DFT results

TaMo3Au2 (Amm2) by PBEsol => density of states within about 0.2 eV of the Fermi level 0.719 states/eV per atom
SrAuZn2Ga (Imm2), on the lattice of SrCuZn2Ga by OFR2 => density of states within about 0.2 eV of the Fermi level 0.449 states/eV per atom
RuRh2Al3 (P4/mmm), in the RuCo2Al3 lattice by PBEsol => density of states within about 0.2 eV of the Fermi level 0.239 states/eV per atom, Drude plasma energy (mean over directions) 5.258 eV, Drude plasma energy (in the basal plane) 5.421 eV, Drude plasma energy (along c) 4.916 eV, resistivity times mean free path, ρλ (mean over directions) 14.21 10⁻¹⁶ Ω m², resistivity times mean free path, ρλ (in the basal plane) 12.93 10⁻¹⁶ Ω m²
Al5N2P2Sb (R3m), in the Ga5N2P2Sb lattice by HSE06 (remark: doubtful) => density of states within about 0.2 eV of the Fermi level 0.102 states/eV per atom
In4BPSb4 (R3m) by MS-B86bl => density of states within about 0.2 eV of the Fermi level 0.120 states/eV per atom
Zn3ScS4 (Cmmm) by r²SCAN => density of states within about 0.2 eV of the Fermi level 0.340 states/eV per atom
Sc3Sb2Se (P-3m1), in the Y3Sb2Se lattice by r²SCAN => density of states within about 0.2 eV of the Fermi level 0.495 states/eV per atom, Drude plasma energy (mean over directions) 3.221 eV, Drude plasma energy (in the basal plane) 3.281 eV, Drude plasma energy (along c) 3.097 eV, resistivity times mean free path, ρλ (mean over directions) 23.53 10⁻¹⁶ Ω m², resistivity times mean free path, ρλ (in the basal plane) 22.69 10⁻¹⁶ Ω m²
CaLa2Ga3 (P4/mmm), uniaxial strain ε = -2.4% along [001] by r²SCAN => density of states within about 0.2 eV of the Fermi level 0.614 states/eV per atom, energy relative to the unstrained cell 1.557 meV/atom, uniaxial stress, positive in tension -1.100 GPa